1. Al2Si2P3Br3 [P31m], sheet, 1 layer: LDA (remark: doubtful) IP 6.37 eV
2. ordered PbS<sub>0.75</sub>Se<sub>0.25</sub> (100) surface [Pmmn, #59], 8.4 Å thick film: r2SCAN IP 4.73 eV